[HSE06] monoclinic ZrO2 [P21/c], Si on Zr's site next to Ti on Zr's site, charge +1, spin 1/2, about C1 symmetry, nucleus: Zr with 7 O at 2.04 to 2.27 Å, 2.24 Å from the atom with the most spin (remark: a lower, rearranged state exists; the isotropic part lacks core polarization): axial hyperfine parameter b of ⁹¹Zr (defined by A∥ = a + 2b) = 0.29 MHz